DFT results

## Si(100)-(2×1) with every dimer capped by one NH2 and one H, the NH2 groups aligned on one side of the row, C atom (bonded to H, O and 2 C) of intact adsorbed AlMe2(OiPr), adsorption density 0.85 nm⁻²
r²SCAN ΔSCF on r²SCAN+rVV10 geometries results
remark: not checked against measurements
core-level C 1s binding-energy shift (relative to C bonded to H, O and 2 C in gaseous AlMe2(OiPr)): -1.83 eV
initial-state part of the C 1s shift (relative to C bonded to H, O and 2 C in gaseous AlMe2(OiPr)): -0.53 eV
final-state (screening) part of the C 1s shift (relative to C bonded to H, O and 2 C in gaseous AlMe2(OiPr)): -1.30 eV

## SiO2 on the polar faces of 4H-SiC (model 4), C atom (bonded to 1 C at 1.52 Å and 3 Si at 1.96 to 2.01 Å; 1.6 Å from the defect's centre; 1.3 Å into the 4H-SiC from the interface at the Si face (0001) of 4H-SiC) at a regular C-C bond with added F (charge +1; 0.2 Å into the 4H-SiC from the interface at the Si face (0001) of 4H-SiC) in a stack
PBEsol ΔSCF on HSE06 geometries results
remark: atoms' shifts narrowly missed their lab check; one small model of the interface; the passivant doesn't stay bonded at the defect; a bond of the stack has broken; the named bond stays whole, and another breaks
core-level C 1s binding-energy shift (relative to the same atom without the defect): 0.86 eV
initial-state part of the C 1s shift (relative to the same atom without the defect): 1.00 eV
final-state (screening) part of the C 1s shift (relative to the same atom without the defect): -0.14 eV